First-principles data

When an O atom (bonded to 1 In, 1 Ga and 1 Zn at 1.81 to 2.07 Å) in a-InGaZnO4 at a low density of 5.53 g/cm³ (undefected host, quenched structure no. 2) is calculated with r2SCAN with semicore states (remark: such values missed their lab check; a learned potential made the glass), the quadrupole coupling C_Q of ¹⁷O is 4.89 MHz.